DFT results

DFT (PBEsol) run on TiHfNiAu in P4mm, No. 99 finished: atomic volume = 16 Å³ per atom
optB88-vdW run on Ag3AuAl4 in I4mm, No. 107 (remark: doubtful: it includes the strain energy of another functional's geometry) finished: energy relative to the composition-weighted average of AuAl and AgAl in their P4/nmm forms = 8.691 meV atom⁻¹
hybrid DFT (HSE06) run on TiPt2Ge3 in Pm, No. 6 finished: atomic volume = 17 Å³ per atom
DFT (r2SCAN) run on ordered Zr0.5Ti1.5N2O in Cm, No. 8 finished: atomic volume = 12 Å³ per atom
TASK run on selenium(VI) oxide in P6_322, No. 182 finished: calculated band gap Eg = 0.0 eV
hybrid DFT (HSE06) run on disodium peroxide in C2/m, No. 12 finished: calculated band gap Eg = 4.1 eV
PET-OMAD-S (machine-learned potential) run on CaZr2Ag2 in I4/mmm, No. 139 finished: formation energy from the elements = 0.1 eV/atom
PET-MAD-S 1.6 (machine-learned potential) run on GaAl3P3Sb in Pmm2 finished: atomic volume = 22 Å³ per atom
optB86b-vdW run on Co2Ni4In2BC in I4/mmm, No. 139, on the lattice of Ir2Ni4In2BC finished: magnetic moment = 0.2 μ_B/atom
hybrid DFT (HSE06) run on ordered Cd0.25Zn0.75S0.5Se0.5 in Amm2, No. 38 finished: calculated band gap Eg = 2.2 eV
hybrid DFT (HSE06) run on silver selenogallate in P-4m2, No. 115, +1.6% uniaxial strain along [110] finished: calculated direct band gap = 0.899 eV; vs experimental value: unstrained AgGaSe2 (I-42d): band gap 1.8 eV
HISS run on KSeO4 in P-1, No. 2 finished: wavenumber of the lowest-lying optical phonon at the Brillouin zone centre (negative if imaginary) = 63.83 cm⁻¹